Relaxed structures from a DFT study of interstitial Pd at the 30° Shockley partial in Ge (Fd-3m)

They can include metastable forms and reference structures, such as a clean host or a free molecule. Learned potentials proposed many of the starting structures, and made any amorphous part.

The defect in the dipole's cell (Ge576Pd), relaxed in r2SCAN:
577
Lattice="21.4749 -19.7064 0.976 20.3655 19.7064 -0.8394 0 0 16.0607" pbc="T T T"
Ge 12.516 9.42 -0.335
Ge 28.771 10.255 -0.281
Ge 17.226 6.144 -0.161
Ge 26.493 6.964 -0.19
Ge 26.472 9.413 -0.199
Ge 14.855 10.233 -0.214
Ge 14.883 12.703 -0.191
Ge 21.942 2.861 -0.051
Ge 17.28 3.686 -0.092
Ge 24.244 3.687 -0.078
Ge 24.188 6.141 -0.135
Ge 19.547 6.959 -0.133
Ge 19.527 9.417 -0.148
Ge 21.846 10.234 -0.145
Ge 21.854 12.693 -0.115
Ge 17.222 13.517 -0.124
Ge 24.169 13.514 -0.143
Ge 24.205 15.971 -0.076
Ge 17.281 15.978 -0.045
Ge 19.621 16.808 -0.021
Ge 19.745 -0.416 0.089
Ge 15.199 0.404 0.074
Ge 22.043 0.405 0.067
Ge 12.935 -0.429 0.154
Ge 12.969 -2.9 0.287
Ge 26.88 -2.857 0.29
Ge 29.322 -6.953 0.427
Ge 10.747 -6.301 0.459
Ge 31.675 -6.147 0.517
Ge 10.74 -3.895 0.459
Ge 31.648 -3.666 0.549
Ge 8.41 -7.021 0.584
Ge 6.142 -2.895 0.702
Ge 34.05 -2.87 0.868
Ge 6.203 -0.409 0.878
Ge 3.946 0.428 0.976
Ge 41.296 -0.426 1.11
Ge 39.013 0.418 1.166
Ge 4.232 2.887 1.203
Ge 34.255 -0.394 1.29
Ge 6.602 3.687 1.282
Ge 6.647 6.154 1.369
Ge 34.559 3.77 1.488
Ge 34.583 6.208 1.535
Ge 8.997 6.939 1.581
Ge 11.349 10.262 1.647
Ge 32.252 3.003 1.707
Ge 13.713 6.135 1.748
Ge 29.956 7.013 1.671
Ge 29.943 9.452 1.695
Ge 9.599 -0.653 1.794
Ge 11.435 2.81 1.754
Ge 13.755 3.669 1.833
Ge 27.665 6.158 1.807
Ge 16.042 6.957 1.83
Ge 16.031 9.421 1.808
Ge 25.314 10.228 1.819
Ge 25.314 12.678 1.845
Ge 18.459 2.862 1.94
Ge 25.415 2.87 1.931
Ge 20.771 3.681 1.945
Ge 27.708 3.705 1.863
Ge 20.713 6.137 1.885
Ge 23.026 6.956 1.874
Ge 23.003 9.41 1.859
Ge 18.36 10.237 1.856
Ge 18.376 12.699 1.887
Ge 20.703 13.518 1.903
Ge 30.09 -0.418 2.002
Ge 25.543 0.414 2.031
Ge 20.754 15.977 1.978
Ge 23.076 16.807 1.957
Ge 16.287 -0.42 2.135
Ge 23.247 -0.417 2.067
Ge 11.749 0.383 2.134
Ge 18.586 0.408 2.094
Ge 18.765 -16.815 2.189
Ge 21.087 -15.985 2.17
Ge 21.137 -13.527 2.246
Ge 21.065 -3.69 2.212
Ge 16.421 -2.875 2.226
Ge 23.376 -2.871 2.22
Ge 16.525 -12.686 2.303
Ge 23.463 -12.709 2.264
Ge 16.524 -10.236 2.331
Ge 23.478 -10.248 2.297
Ge 18.836 -9.418 2.292
Ge 25.807 -9.435 2.346
Ge 18.812 -6.964 2.28
Ge 25.795 -6.972 2.325
Ge 14.172 -6.164 2.346
Ge 21.125 -6.146 2.27
Ge 14.128 -3.71 2.292
Ge 28.062 -3.689 2.345
Ge 32.231 0.642 2.332
Ge 28.123 -6.153 2.411
Ge 9.582 -3.01 2.433
Ge 30.493 -10.281 2.513
Ge 11.895 -9.458 2.455
Ge 11.881 -7.02 2.479
Ge 30.382 -2.847 2.45
Ge 32.849 -6.959 2.58
Ge 7.255 -6.216 2.611
Ge 7.277 -3.778 2.655
Ge 35.193 -6.157 2.779
Ge 7.578 0.375 2.802
Ge 35.247 -3.685 2.883
Ge 37.614 -2.892 2.951
Ge 2.831 -0.426 2.977
Ge 0.548 0.417 3.037
Ge 37.882 -0.431 3.162
Ge 35.62 0.404 3.252
Ge 7.801 2.823 3.272
Ge 35.693 2.889 3.443
Ge 10.176 6.08 3.626
Ge 33.428 7.013 3.564
Ge 10.172 3.583 3.687
Ge 31.098 3.884 3.687
Ge 31.091 6.291 3.69
Ge 12.512 6.934 3.729
Ge 12.518 9.418 3.684
Ge 28.788 10.238 3.733
Ge 26.504 6.97 3.823
Ge 26.478 9.42 3.816
Ge 14.853 10.242 3.802
Ge 14.875 12.715 3.827
Ge 14.95 2.853 3.886
Ge 28.87 2.883 3.863
Ge 17.272 3.679 3.926
Ge 24.252 3.686 3.936
Ge 17.219 6.139 3.855
Ge 24.199 6.141 3.879
Ge 19.541 6.956 3.883
Ge 19.526 9.415 3.866
Ge 21.846 10.235 3.87
Ge 21.86 12.694 3.898
Ge 17.216 13.519 3.898
Ge 24.179 13.515 3.87
Ge 24.226 15.974 3.934
Ge 28.905 0.409 3.993
Ge 21.95 2.863 3.963
Ge 17.272 15.98 3.983
Ge 19.608 16.809 4.002
Ge 19.792 -0.414 4.092
Ge 26.637 -0.413 4.089
Ge 15.074 0.401 4.123
Ge 22.09 0.408 4.071
Ge 22.219 -16.817 4.17
Ge 17.633 -15.98 4.221
Ge 24.559 -15.987 4.195
Ge 17.593 -3.695 4.234
Ge 19.894 -2.869 4.208
Ge 12.767 -0.455 4.233
Ge 17.669 -13.523 4.29
Ge 24.618 -13.526 4.275
Ge 19.985 -12.702 4.264
Ge 26.959 -12.716 4.342
Ge 19.991 -10.243 4.296
Ge 15.366 -9.421 4.349
Ge 22.311 -9.427 4.301
Ge 15.345 -6.971 4.342
Ge 22.291 -6.969 4.287
Ge 24.612 -6.155 4.317
Ge 17.65 -6.149 4.288
Ge 24.549 -3.697 4.255
Ge 12.971 -2.903 4.309
Ge 26.859 -2.863 4.305
Ge 13.067 -10.263 4.43
Ge 26.984 -10.246 4.368
Ge 29.332 -6.952 4.445
Ge 29.324 -9.435 4.492
Ge 10.7 -6.172 4.484
Ge 31.672 -6.101 4.543
Ge 10.683 -3.709 4.491
Ge 31.681 -3.61 4.505
Ge 8.407 -7.021 4.601
Ge 6.185 -2.925 4.708
Ge 6.4 -0.458 4.824
Ge 34.07 -2.855 4.883
Ge 4.099 0.408 4.94
Ge 32.303 0.633 4.921
Ge 34.443 -0.421 5.241
Ge 41.222 -0.424 5.167
Ge 38.935 0.418 5.236
Ge 4.255 2.877 5.206
Ge 6.616 3.679 5.277
Ge 6.657 6.149 5.374
Ge 34.583 3.778 5.474
Ge 34.589 6.215 5.545
Ge 32.289 2.987 5.594
Ge 9.002 6.938 5.592
Ge 29.952 7.018 5.737
Ge 29.942 9.454 5.737
Ge 11.347 10.267 5.659
Ge 11.404 2.792 5.784
Ge 13.703 6.121 5.769
Ge 27.661 6.157 5.827
Ge 16.034 6.95 5.845
Ge 16.028 9.417 5.82
Ge 25.312 10.226 5.835
Ge 30.262 -0.369 5.929
Ge 13.738 3.65 5.854
Ge 27.705 3.702 5.867
Ge 20.716 6.138 5.897
Ge 23.028 6.956 5.884
Ge 23.002 9.409 5.873
Ge 18.359 10.231 5.87
Ge 18.381 12.693 5.898
Ge 25.308 12.675 5.866
Ge 20.708 13.517 5.914
Ge 18.464 2.863 5.952
Ge 25.413 2.868 5.953
Ge 20.774 3.682 5.958
Ge 20.763 15.976 5.986
Ge 23.088 16.809 5.963
Ge 16.324 -0.421 6.101
Ge 23.222 -0.418 6.115
Ge 18.614 0.409 6.077
Ge 25.512 0.412 6.091
Ge 18.751 -16.815 6.214
Ge 21.077 -15.984 6.193
Ge 21.06 -3.691 6.232
Ge 16.425 -2.877 6.233
Ge 23.368 -2.872 6.24
Ge 21.132 -13.524 6.265
Ge 16.53 -12.683 6.313
Ge 23.459 -12.702 6.282
Ge 16.525 -10.234 6.346
Ge 23.48 -10.241 6.313
Ge 18.836 -9.418 6.309
Ge 18.81 -6.964 6.3
Ge 25.804 -6.96 6.34
Ge 21.122 -6.147 6.288
Ge 14.134 -3.714 6.313
Ge 28.099 -3.662 6.341
Ge 11.574 0.357 6.257
Ge 11.896 -9.463 6.442
Ge 25.811 -9.426 6.363
Ge 11.886 -7.026 6.442
Ge 14.178 -6.167 6.354
Ge 28.137 -6.134 6.42
Ge 30.434 -2.803 6.42
Ge 30.494 -10.282 6.528
Ge 32.839 -6.953 6.594
Ge 7.248 -6.222 6.633
Ge 9.549 -2.999 6.582
Ge 7.254 -3.786 6.704
Ge 35.184 -6.159 6.806
Ge 35.225 -3.689 6.906
Ge 2.897 -0.423 6.932
Ge 7.392 0.413 6.926
Ge 37.587 -2.886 6.973
Ge 0.611 0.418 7.003
Ge 37.742 -0.416 7.232
Ge 9.529 -0.647 7.258
Ge 35.442 0.452 7.345
Ge 7.764 2.846 7.305
Ge 35.655 2.918 7.469
Ge 10.167 6.084 7.646
Ge 33.432 7.013 7.579
Ge 10.154 3.59 7.709
Ge 31.155 3.701 7.687
Ge 31.139 6.164 7.695
Ge 12.507 6.936 7.744
Ge 12.516 9.419 7.694
Ge 28.771 10.255 7.749
Ge 26.494 6.963 7.839
Ge 26.472 9.413 7.831
Ge 14.855 10.235 7.815
Ge 14.882 12.705 7.838
Ge 14.965 2.852 7.897
Ge 28.868 2.895 7.874
Ge 17.279 3.686 7.937
Ge 17.226 6.144 7.868
Ge 24.188 6.141 7.895
Ge 19.547 6.959 7.897
Ge 19.527 9.417 7.881
Ge 21.847 10.235 7.885
Ge 21.854 12.693 7.915
Ge 17.222 13.517 7.905
Ge 24.169 13.514 7.887
Ge 29.073 0.448 7.956
Ge 21.943 2.861 7.979
Ge 24.245 3.687 7.952
Ge 17.281 15.978 7.985
Ge 24.206 15.971 7.954
Ge 19.621 16.809 8.008
Ge 19.746 -0.416 8.121
Ge 26.765 -0.41 8.069
Ge 15.199 0.404 8.105
Ge 22.045 0.406 8.099
Ge 22.234 -16.816 8.177
Ge 17.614 -15.981 8.244
Ge 24.572 -15.989 8.198
Ge 19.885 -2.871 8.226
Ge 12.934 -0.429 8.184
Ge 17.66 -13.522 8.309
Ge 24.625 -13.527 8.282
Ge 19.979 -12.702 8.282
Ge 19.993 -10.243 8.312
Ge 22.314 -9.424 8.317
Ge 22.297 -6.965 8.302
Ge 17.639 -6.148 8.306
Ge 24.62 -6.148 8.331
Ge 17.583 -3.693 8.252
Ge 24.565 -3.688 8.264
Ge 12.969 -2.9 8.317
Ge 26.887 -2.863 8.309
Ge 26.966 -12.722 8.351
Ge 26.987 -10.25 8.381
Ge 13.05 -10.245 8.447
Ge 15.361 -9.427 8.365
Ge 15.333 -6.977 8.36
Ge 29.324 -9.433 8.505
Ge 29.329 -6.948 8.459
Ge 10.747 -6.301 8.489
Ge 10.74 -3.895 8.489
Ge 31.669 -3.595 8.506
Ge 8.41 -7.021 8.614
Ge 31.665 -6.092 8.558
Ge 6.142 -2.894 8.732
Ge 34.041 -2.834 8.912
Ge 6.202 -0.409 8.907
Ge 3.947 0.429 9.004
Ge 41.295 -0.425 9.137
Ge 39.011 0.418 9.196
Ge 4.232 2.887 9.233
Ge 6.602 3.688 9.312
Ge 34.267 -0.384 9.369
Ge 6.647 6.155 9.399
Ge 34.563 3.77 9.523
Ge 34.585 6.209 9.567
Ge 8.997 6.94 9.612
Ge 32.259 3.002 9.745
Ge 29.958 7.013 9.7
Ge 29.943 9.452 9.724
Ge 11.348 10.266 9.671
Ge 9.599 -0.653 9.824
Ge 11.435 2.81 9.785
Ge 13.714 6.133 9.777
Ge 27.666 6.159 9.834
Ge 16.032 9.419 9.835
Ge 25.314 10.228 9.849
Ge 13.755 3.668 9.863
Ge 27.71 3.706 9.89
Ge 20.713 6.138 9.915
Ge 16.042 6.956 9.858
Ge 23.026 6.956 9.903
Ge 23.003 9.41 9.889
Ge 18.36 10.236 9.885
Ge 18.378 12.698 9.915
Ge 25.314 12.678 9.875
Ge 20.704 13.518 9.932
Ge 18.458 2.863 9.97
Ge 25.418 2.869 9.96
Ge 20.771 3.681 9.975
Ge 20.755 15.977 10.006
Ge 23.077 16.808 9.986
Ge 23.256 -0.415 10.096
Ge 30.098 -0.395 10.054
Ge 18.585 0.409 10.124
Ge 25.558 0.414 10.058
Ge 18.764 -16.815 10.22
Ge 21.087 -15.985 10.2
Ge 21.067 -3.689 10.242
Ge 23.379 -2.87 10.249
Ge 16.286 -0.42 10.166
Ge 11.748 0.383 10.165
Ge 21.138 -13.526 10.277
Ge 16.526 -12.685 10.335
Ge 23.464 -12.707 10.294
Ge 23.48 -10.245 10.327
Ge 18.837 -9.418 10.322
Ge 18.813 -6.963 10.31
Ge 21.126 -6.145 10.3
Ge 14.127 -3.71 10.323
Ge 16.42 -2.875 10.257
Ge 16.525 -10.235 10.362
Ge 25.81 -9.431 10.376
Ge 25.798 -6.967 10.356
Ge 14.172 -6.164 10.377
Ge 28.127 -6.145 10.438
Ge 28.084 -3.679 10.36
Ge 30.407 -2.824 10.435
Ge 32.248 0.644 10.38
Ge 30.493 -10.279 10.543
Ge 11.896 -9.458 10.485
Ge 11.881 -7.019 10.51
Ge 9.581 -3.01 10.464
Ge 32.847 -6.955 10.598
Ge 7.255 -6.216 10.642
Ge 7.277 -3.778 10.686
Ge 35.194 -6.164 10.81
Ge 7.577 0.375 10.832
Ge 35.237 -3.696 10.904
Ge 37.608 -2.895 10.977
Ge 2.833 -0.426 11.005
Ge 0.55 0.417 11.064
Ge 37.896 -0.437 11.196
Ge 35.639 0.398 11.297
Ge 7.8 2.823 11.302
Ge 35.699 2.885 11.475
Ge 33.43 7.016 11.594
Ge 10.172 3.583 11.717
Ge 31.102 3.89 11.72
Ge 10.176 6.08 11.656
Ge 31.093 6.296 11.72
Ge 12.518 9.417 11.708
Ge 12.512 6.933 11.756
Ge 26.478 9.42 11.846
Ge 14.855 10.235 11.83
Ge 28.788 10.238 11.763
Ge 14.95 2.853 11.916
Ge 28.872 2.899 11.895
Ge 17.219 6.139 11.885
Ge 24.199 6.141 11.908
Ge 19.541 6.956 11.913
Ge 26.505 6.97 11.852
Ge 19.526 9.415 11.896
Ge 21.846 10.235 11.9
Ge 14.88 12.705 11.852
Ge 21.86 12.694 11.928
Ge 17.218 13.517 11.926
Ge 24.179 13.515 11.9
Ge 28.92 0.431 12.033
Ge 21.95 2.863 11.992
Ge 17.272 3.679 11.956
Ge 24.252 3.685 11.964
Ge 17.272 15.979 12.008
Ge 24.226 15.974 11.964
Ge 19.609 16.808 12.029
Ge 19.794 -0.413 12.121
Ge 26.652 -0.408 12.121
Ge 22.091 0.409 12.098
Ge 22.22 -16.816 12.2
Ge 24.559 -15.986 12.225
Ge 19.896 -2.868 12.238
Ge 15.074 0.401 12.154
Ge 17.635 -15.979 12.253
Ge 17.671 -13.521 12.322
Ge 24.619 -13.525 12.305
Ge 19.987 -12.7 12.294
Ge 19.994 -10.242 12.326
Ge 22.313 -9.424 12.331
Ge 22.293 -6.966 12.317
Ge 24.615 -6.151 12.347
Ge 17.651 -6.148 12.319
Ge 17.594 -3.694 12.264
Ge 24.56 -3.693 12.28
Ge 12.97 -2.903 12.34
Ge 26.874 -2.858 12.326
Ge 12.766 -0.455 12.263
Ge 26.959 -12.714 12.372
Ge 26.985 -10.244 12.398
Ge 15.367 -9.419 12.379
Ge 15.345 -6.97 12.372
Ge 13.068 -10.26 12.46
Ge 29.325 -9.431 12.522
Ge 29.334 -6.946 12.473
Ge 10.699 -6.172 12.514
Ge 10.682 -3.709 12.522
Ge 31.688 -3.603 12.504
Ge 8.406 -7.021 12.631
Ge 31.674 -6.097 12.56
Ge 6.185 -2.925 12.738
Ge 34.074 -2.855 12.916
Ge 6.4 -0.458 12.854
Ge 4.098 0.408 12.97
Ge 32.32 0.651 12.958
Ge 41.233 -0.426 13.196
Ge 4.254 2.877 13.236
Ge 34.45 -0.422 13.285
Ge 38.95 0.415 13.266
Ge 6.616 3.678 13.307
Ge 6.657 6.149 13.404
Ge 34.59 3.787 13.503
Ge 32.296 3.002 13.629
Ge 34.594 6.221 13.576
Ge 9.002 6.938 13.621
Ge 11.349 10.261 13.685
Ge 11.403 2.792 13.815
Ge 13.702 6.123 13.798
Ge 29.952 7.02 13.767
Ge 29.942 9.456 13.767
Ge 13.737 3.651 13.884
Ge 27.702 3.708 13.899
Ge 20.716 6.138 13.927
Ge 27.66 6.161 13.857
Ge 16.034 6.95 13.876
Ge 23.028 6.955 13.914
Ge 16.028 9.415 13.851
Ge 23.002 9.409 13.903
Ge 18.359 10.231 13.9
Ge 25.312 10.225 13.865
Ge 18.381 12.693 13.928
Ge 25.308 12.674 13.896
Ge 20.707 13.516 13.945
Ge 30.283 -0.369 13.98
Ge 18.463 2.863 13.982
Ge 25.411 2.869 13.983
Ge 20.774 3.682 13.987
Ge 20.762 15.975 14.015
Ge 23.087 16.808 13.993
Ge 16.325 -0.421 14.131
Ge 23.222 -0.417 14.141
Ge 18.614 0.409 14.106
Ge 25.51 0.414 14.118
Ge 18.755 -16.816 14.244
Ge 21.08 -15.983 14.223
Ge 21.134 -13.523 14.295
Ge 16.534 -12.678 14.343
Ge 23.461 -12.7 14.312
Ge 23.482 -10.238 14.343
Ge 18.839 -9.415 14.339
Ge 18.811 -6.962 14.33
Ge 21.123 -6.146 14.318
Ge 14.134 -3.713 14.344
Ge 21.064 -3.69 14.26
Ge 16.426 -2.876 14.263
Ge 23.374 -2.871 14.266
Ge 11.574 0.357 14.287
Ge 16.528 -10.23 14.376
Ge 25.814 -9.422 14.393
Ge 25.809 -6.954 14.369
Ge 14.178 -6.167 14.385
Ge 28.142 -6.12 14.448
Ge 28.092 -3.642 14.381
Ge 30.443 -2.821 14.431
Ge 11.896 -9.462 14.472
Ge 11.886 -7.026 14.473
Ge 30.493 -10.282 14.557
Ge 32.852 -6.96 14.601
Ge 9.548 -2.999 14.613
Ge 7.248 -6.223 14.663
Ge 7.254 -3.786 14.734
Ge 35.196 -6.171 14.829
Ge 35.235 -3.706 14.928
Ge 37.591 -2.89 15
Ge 2.899 -0.424 14.964
Ge 0.614 0.417 15.036
Ge 7.391 0.413 14.957
Ge 9.528 -0.647 15.288
Ge 37.758 -0.419 15.259
Ge 7.764 2.846 15.336
Ge 35.467 0.461 15.367
Ge 35.661 2.926 15.496
Ge 33.431 7.015 15.608
Ge 10.154 3.59 15.739
Ge 31.15 3.705 15.714
Ge 10.167 6.084 15.675
Ge 31.137 6.167 15.726
Pd 32.103 -1.364 15.799
Ge 12.506 6.937 15.774
Ge 14.965 2.853 15.928
Ge 28.861 2.899 15.906
Ge 29.051 0.45 15.982
Ge 26.747 -0.406 16.103
Ge 22.235 -16.817 16.208
Ge 24.573 -15.99 16.229
Ge 17.619 -15.977 16.272
Ge 17.663 -13.519 16.339
Ge 24.625 -13.528 16.313
Ge 19.982 -12.7 16.312
Ge 19.995 -10.242 16.342
Ge 22.315 -9.423 16.347
Ge 22.298 -6.964 16.332
Ge 17.639 -6.148 16.336
Ge 17.585 -3.692 16.281
Ge 24.561 -3.688 16.295
Ge 19.887 -2.871 16.255
Ge 26.965 -12.725 16.382
Ge 26.985 -10.253 16.411
Ge 15.361 -9.427 16.395
Ge 15.333 -6.976 16.39
Ge 24.621 -6.148 16.36
Ge 13.05 -10.244 16.477
Ge 29.322 -9.438 16.535
